DFT results

Q: What does vdW-DF2 give for triclinic Al4B4P2Sb5As (P1) (remark: doubtful: it includes the strain energy of another functional's geometry)?
A: The Al2B2PAs3–Al2B2PSb3 mixing energy (Cm endmembers as reference) is 44.92 meV/atom.